First-principles data

1. Cu2NiSi (I-4m2): DFT-r2SCAN E_f -0.18 eV per atom
2. MnRhTiS4 (Cm): DFT-r2SCAN magnetic moment on the manganese atom 4.08 μB, magnetic moment on the rhodium atom -0.25 μB, magnetic moment on the titanium atom -0.09 μB
3. orthorhombic ordered Mg₁.₅Zn₀.₅Sn (Ibam): DFT-r2SCAN average Bader volume of Mg 7.9 Å3, average Bader volume of Zn 20.1 Å3, average Bader volume of Sn 46.1 Å3
4. tetragonal V₂Rh₉Pt (P4/mmm): DFT-r2SCAN unscreened Drude plasma energy 4.80 eV, smallest principal value of unscreened ħω_p 4.01 eV, lowest plasmon energy 9.31 eV, −Re(ε)/Im(ε) at a wavelength of 633 nm 0.59, solar absorptivity of the opaque material 23 %, visible light transmittance of a 10 nm film 8 %